1. Hf2ZrTaSi8 (C222): GGA-PBEsol (remark: doubtful: it includes the strain energy of another functional's geometry) ΔH_mix relative to HfZrSi4 (F222) and HfTaSi4 (F222) -3.575 meV per atom